DFT results

Compound	Symmetry	System	Method	Remark	Result
monoclinic KScSi$_{2}$O$_{5}$(OH)$_{2}$	P2$_{1}$, no. 4	-	r2SCAN+rVV10	-	energy of formation -2.66 eV per atom
tetragonal LuFe$_{2}$Si$_{2}$	I4/mmm, no. 139	spin polarization neglected	r²SCAN	-	volume 14.2 Å³ per atom
orthorhombic Cs$_{2}$NaAlBi$_{2}$	Ibam, no. 72	-	GGA-PBE	-	volume 40.9 Å³ per atom
Nd3Au3Bi4	I-43d	-	GGA-PBE	4f levels left out	calculated band gap 0.35 eV
trigonal ThTc$_{2}$O$_{6}$	P$\bar{3}$1m, no. 162	-	r²SCAN	-	largest atomic moment 1.67 μB; magnetisation 0.00 T; lead of parallel spins over the best other order -71.3 meV per magnetic atom
LiWOs2	Fm-3m	-	r²SCAN	-	energy of formation 0.03 eV per atom
tetragonal CoMnSe$_{2}$	P$\bar{4}$m2, no. 115	-	r2SCAN+rVV10	-	volume 22.6 Å³ per atom
cubic Cu$_{2}$CoSn	Fm$\bar{3}$m, no. 225	-	GGA-PBEsol	-	net moment 0.00 μB per atom